Simulation summary

| crystal | theory | remark | adsorption energy from the free atom (negative if bound) [eV] |
|---|---|---|---|
| a single Cu adatom on Cu(111) with a quarter monolayer of I | RPBE | the same calculation in r2SCAN+rVV10 missed its lab check on metal adatoms; the added element's arrangement is assumed | -2.618 |
| single Co adatom on S-covered Ru(0001) (θ_S = 0.25 ML) | RPBE | the same calculation in r2SCAN+rVV10 missed its lab check on metal adatoms; the added element's arrangement is assumed | -3.241 |